Calculated properties

Li2Mg2AsP (P-4m2); MACE-MPA-0 (machine-learned potential); energy of mixing from LiMgP and LiMgAs in the F-43m structure: 10.42 meV/atom